Simulation summary

RuMnO3 (R3c) by PBE => atomic volume 10.3 Å^3/atom